First-principles data

[r²SCAN+U] Pb₂NiF₆ [I4/mmm]: maximum local moment m_max = 1.72 μ_B, magnetisation μ0M = 0.00 T, energy change from FM to the most stable non-FM ordering = -57 meV per magnetic atom
[DFT (r2SCAN)] Be₄PaN₄ [I4/m] (remark: the magnetic order is undecided): maximum local moment m_max = 0.53 μ_B, magnetisation μ0M = 0.12 T, energy change from FM to the most stable non-FM ordering = 0.0 meV per magnetic atom
[DFT (r2SCAN)] LaRh₂Al₃ [P6/mmm] (remark: the magnetic order is undecided): maximum local moment m_max = 0.11 μ_B, magnetisation μ0M = 0.06 T, absolute DOS spin polarization at EF = 31 %
[DFT (r2SCAN)] Ba₄Rh₆O₁₉ [I23] (remark: the magnetic order is undecided): maximum local moment m_max = 0.81 μ_B, magnetisation μ0M = 0.34 T, absolute DOS spin polarization at EF = 100 %, energy change from FM to the most stable non-FM ordering = -1 meV per magnetic atom
[DFT (r2SCAN)] Ca4La4IrPd31Al8 [Pmmm] (remark: the magnetic order is undecided): maximum local moment m_max = 0.39 μ_B, magnetisation μ0M = 0.00 T, absolute DOS spin polarization at EF = 0.00 %, energy change from FM to the most stable non-FM ordering = -1 meV per magnetic atom
[DFT (r2SCAN)] Rb3MnRh2Sn4O14 [P-1] (remark: the magnetic order is undecided): maximum local moment m_max = 3.31 μ_B
[r²SCAN+rVV10] MnSnO₄ [P2₁/c]: maximum local moment m_max = 2.48 μ_B, magnetisation μ0M = 0.00 T, energy change from FM to the most stable non-FM ordering = -22 meV per magnetic atom
[DFT (r2SCAN)] PaCo4Sn [R3m]: maximum local moment m_max = 1.70 μ_B, magnetisation μ0M = 0.65 T, absolute DOS spin polarization at EF = 91 %
[r²SCAN+rVV10] BiIn₂Te₄ [I4/m]: maximum local moment m_max = 0.43 μ_B, magnetisation μ0M = 0.00 T, energy change from FM to the most stable non-FM ordering = -5 meV per magnetic atom
[r²SCAN+rVV10] MnHg₈P₁₄S [Cm]: maximum local moment m_max = 3.97 μ_B, magnetisation μ0M = 0.00 T, absolute DOS spin polarization at EF = 0.00 %, energy change from FM to the most stable non-FM ordering = -12 meV per magnetic atom
[DFT (r2SCAN)] CoReN₂ [P6̄]: maximum local moment m_max = 1.93 μ_B, magnetisation μ0M = 0.00 T, energy change from FM to the most stable non-FM ordering = -7 meV per magnetic atom
[DFT (r2SCAN)] Co₃FeN₄ [P4̄3m] (remark: the magnetic order is undecided): maximum local moment m_max = 0.94 μ_B, magnetisation μ0M = 0.30 T, absolute DOS spin polarization at EF = 40 %
[DFT (r2SCAN)] Ni₂Rh₃Pt₁₀Ag₃ [P3̄m1]: maximum local moment m_max = 1.22 μ_B, magnetisation μ0M = 0.23 T, absolute DOS spin polarization at EF = 14 %, energy change from FM to the most stable non-FM ordering = 7 meV per magnetic atom
[DFT (r2SCAN)] Ti4Fe3Hg2 [I4/mmm] (remark: the magnetic order is undecided): maximum local moment m_max = 1.81 μ_B, magnetisation μ0M = 0.00 T, absolute DOS spin polarization at EF = 0.00 %
[r²SCAN+U] Ni₇O₈ [Fm3̄m]: maximum local moment m_max = 1.66 μ_B, magnetisation μ0M = 0.00 T, energy change from FM to the most stable non-FM ordering = -106.6 meV per magnetic atom
[DFT (r2SCAN)] Ca2Zr3Ge4 [Pnma]: maximum local moment m_max = 0.38 μ_B, magnetisation μ0M = 0.00 T, absolute DOS spin polarization at EF = 0.00 %, energy change from FM to the most stable non-FM ordering = -4.4 meV per magnetic atom
[DFT (r2SCAN)] GdGaAl₂₂Ge₆O₄₈ [P1] (remark: the magnetic order is undecided): maximum local moment m_max = 6.80 μ_B, magnetisation μ0M = 0.10 T, energy change from FM to the most stable non-FM ordering = 0.0 meV per magnetic atom
[DFT (r2SCAN)] SrTiO₂F [Pnma]: maximum local moment m_max = 0.67 μ_B, magnetisation μ0M = 0.00 T, energy change from FM to the most stable non-FM ordering = -9 meV per magnetic atom
[DFT (r2SCAN)] LiSr₅Ag₅Mn(AsO₄)₆ [P1] (remark: the magnetic order is undecided): maximum local moment m_max = 4.19 μ_B, magnetisation μ0M = 0.10 T, energy change from FM to the most stable non-FM ordering = 0.0 meV per magnetic atom
[DFT (r2SCAN)] Sc₃FeC₄ [Immm]: maximum local moment m_max = 2.26 μ_B, magnetisation μ0M = 0.06 T, absolute DOS spin polarization at EF = 4 %, energy change from FM to the most stable non-FM ordering = -42 meV per magnetic atom
[DFT (r2SCAN)] Gd9BiO15 [P-1] (remark: the magnetic order is undecided): maximum local moment m_max = 6.84 μ_B, magnetisation μ0M = 0.00 T, energy change from FM to the most stable non-FM ordering = -4 meV per magnetic atom
[r²SCAN+rVV10] KCu₂GeSe₄ [I4̄2m] (remark: the magnetic order is undecided): maximum local moment m_max = 0.08 μ_B, magnetisation μ0M = 0.02 T, absolute DOS spin polarization at EF = 4 %, energy change from FM to the most stable non-FM ordering = 1 meV per magnetic atom
[DFT (r2SCAN)] CeRhPd₆ [P4/mmm] (remark: the magnetic order is undecided): maximum local moment m_max = 0.35 μ_B, magnetisation μ0M = 0.09 T, absolute DOS spin polarization at EF = 39 %, energy change from FM to the most stable non-FM ordering = 0.0 meV per magnetic atom
[DFT (r2SCAN)] Mn4AlSi3N8 [P1]: maximum local moment m_max = 3.69 μ_B, magnetisation μ0M = 0.00 T, absolute DOS spin polarization at EF = 6 %, energy change from FM to the most stable non-FM ordering = -206 meV per magnetic atom
[DFT (r2SCAN)] CuNiS₄ [P2₁/c]: maximum local moment m_max = 1.21 μ_B, magnetisation μ0M = 0.00 T, absolute DOS spin polarization at EF = 0.00 %, energy change from FM to the most stable non-FM ordering = -28 meV per magnetic atom
[DFT (r2SCAN)] layered perovskite Sr₂MoO₄: maximum local moment m_max = 0.85 μ_B, magnetisation μ0M = 0.00 T, absolute DOS spin polarization at EF = 0.00 %, energy change from FM to the most stable non-FM ordering = -72 meV per magnetic atom
[r²SCAN+U] Ba₂NiNbO₆ [R3̄m] (remark: the magnetic order is undecided): maximum local moment m_max = 1.57 μ_B, magnetisation μ0M = 0.09 T, absolute DOS spin polarization at EF = 100 %, energy change from FM to the most stable non-FM ordering = 0.0 meV per magnetic atom
[r²SCAN+rVV10] Ba3IrO6 [P21/c]: maximum local moment m_max = 1.18 μ_B, magnetisation μ0M = 0.00 T, energy change from FM to the most stable non-FM ordering = -27 meV per magnetic atom
[DFT (r2SCAN)] NaPr2RuO6 [P21/c] (remark: 4f moments left out): maximum local moment m_max = 1.59 μ_B, magnetisation μ0M = 0.00 T, energy change from FM to the most stable non-FM ordering = -10 meV per magnetic atom
[r²SCAN+rVV10] Na₄W₁₁Si₁₈ [P4/nmm] (remark: the magnetic order is undecided): maximum local moment m_max = 0.29 μ_B, magnetisation μ0M = 0.03 T, absolute DOS spin polarization at EF = 7 %, energy change from FM to the most stable non-FM ordering = 0.0 meV per magnetic atom
[DFT (r2SCAN)] gadolinium niobate [I4₁/amd]: maximum local moment m_max = 6.88 μ_B, magnetisation μ0M = 0.00 T, energy change from FM to the most stable non-FM ordering = -1 meV per magnetic atom
[DFT (r2SCAN)] Cu₃Ti₄Te₈ [P3̄m1] (remark: the magnetic order is undecided): maximum local moment m_max = 0.79 μ_B, magnetisation μ0M = 0.00 T, absolute DOS spin polarization at EF = 0.00 %, energy change from FM to the most stable non-FM ordering = -2 meV per magnetic atom